Compound & Symmetry & Method & Computed energy gap [eV] \\
\hline
AlPS$_3$Se & P1 & vdW-DF3-opt2 & 1.68 \\